{"compound": "Mg3RuPd2InPb2", "space_group": "Amm2", "system": "on the lattice of Mg3RuPd2InGe2", "method": "PET-MAD-S 1.6 (machine-learned potential)", "shear modulus (Hill average) [GPa]": 48.00, "Young's modulus (Hill average) [GPa]": 131.1, "Poisson's ratio (Hill average)": 0.366, "longitudinal speed of sound in a polycrystal [km/s]": 4.740, "transverse speed of sound in a polycrystal [km/s]": 2.181, "elastic Debye temperature [K]": 285.9}
{"compound": "chalcopyrite MgGeAs2", "system": "at 0.5 GPa", "method": "vdW-DF2", "shear modulus (Hill average) [GPa]": 24.51, "Young's modulus (Hill average) [GPa]": 62.20, "elastic constant C11 [GPa]": 69.28, "elastic constant C12 [GPa]": 33.35, "elastic constant C13 [GPa]": 34.45, "elastic constant C33 [GPa]": 61.41}
{"compound": "Cd2SeO", "space_group": "P-4m2", "method": "DFT-PBEsol", "shear modulus (Hill average) [GPa]": 13.73, "Young's modulus (Hill average) [GPa]": 38.66, "elastic constant C11 [GPa]": 107.9, "elastic constant C12 [GPa]": 75.66, "elastic constant C13 [GPa]": 63.60, "elastic constant C33 [GPa]": 63.76}
{"compound": "rhombohedral thallium indium fluoride (TlInF6)", "space_group": "R-3", "method": "DFT (LDA)", "shear modulus (Hill average) [GPa]": 18.52, "Young's modulus (Hill average) [GPa]": 50.89, "elastic constant C11 [GPa]": 88.41, "elastic constant C12 [GPa]": 55.11, "elastic constant C13 [GPa]": 58.96}
{"compound": "rhombohedral C3 Ge5 Si7 Sn1", "space_group": "R3m", "method": "PET-OMat-S (machine-learned potential)", "shear modulus (Hill average) [GPa]": 53.20, "Young's modulus (Hill average) [GPa]": 132.9, "elastic constant C11 [GPa]": 151.2, "elastic constant C12 [GPa]": 53.91, "elastic constant C13 [GPa]": 44.11, "elastic constant C33 [GPa]": 212.1}
{"compound": "triclinic Ba1 Br4 H2 Sr1", "space_group": "P1", "system": "P1 ordering, 67% unlike pairs", "method": "PET-OMat-S (machine-learned potential)", "shear modulus (Hill average) [GPa]": 7.41, "Young's modulus (Hill average) [GPa]": 19.42, "highest zone-centre vibration of the computed cell [cm⁻¹]": 4233, "energy relative to the Pm order [meV/atom]": 0.921, "Poisson's ratio (Hill average)": 0.311, "longitudinal speed of sound in a polycrystal [km/s]": 2.651}
{"compound": "tetragonal Ta-Au-Cu compound TaAu2Cu", "space_group": "P4/mmm", "method": "PET-OMat-S (machine-learned potential)", "shear modulus (Hill average) [GPa]": 46.14, "Young's modulus (Hill average) [GPa]": 125.8, "elastic constant C11 [GPa]": 200.1, "elastic constant C12 [GPa]": 124.7, "elastic constant C13 [GPa]": 140.3, "elastic constant C33 [GPa]": 176.0}
{"compound": "cubic Hf-Al compound Hf3Al", "space_group": "Pm-3n", "method": "HISS", "shear modulus (Hill average) [GPa]": 62.80, "Young's modulus (Hill average) [GPa]": 158.0, "elastic constant C11 [GPa]": 207.6, "elastic constant C12 [GPa]": 59.63, "elastic constant C44 [GPa]": 56.28, "Poisson's ratio (Hill average)": 0.258}